## amorphous form of Ga<sub>2</sub>O<sub>3</sub>, Ga atom (bonded to 4 O at 1.82 to 1.86 Å) (the lower in coupling of 2 such), defect-free, quenched sample 6
r²SCAN with semicore states results
remark: such values missed their lab check; a learned potential made the glass
NQCC C_Q for Ga-71: -13.2 MHz